mBJ gives SiGe₂N₄ (space group P2₁/m) (+3% biaxial strain in the (010) plane) (remark: doubtful) a mh* (harmonic average over directions) of 2.977 m₀.